{"compound": "Li5Sr2Mg2O2F9", "space_group": "P2_1/m", "method": "r²SCAN, harmonic", "top of the phonon spectrum by r2SCAN [cm⁻¹]": 730, "lowest phonon among the waves that double the cell (negative if imaginary) by r2SCAN [cm⁻¹]": 12, "ratio of the lowest phonon gap's upper edge to its lower (1 if there is no gap) by r2SCAN": 1, "harmonic heat capacity per volume at 298 K by r2SCAN [MJ/(m³·K)]": 3.1}